Simulation summary

r²SCAN with HSE06 band edges predicts that a lithium monovacancy in tetragonal B1 Ge1 Li1 O4 (No. 82) (in the growth that favours it most) (remark: further charges may be stable) has a formation energy for EF in the middle of the band gap of 0.78 eV.

r²SCAN with HSE06 band edges predicts that a germanium-on-zirconium antisite defect in monoclinic Ge2 K2 O7 Zr1 (No. 15) (in the growth that favours it most) (remark: further charges may be stable) has a formation energy for EF in the middle of the band gap of 0.76 eV.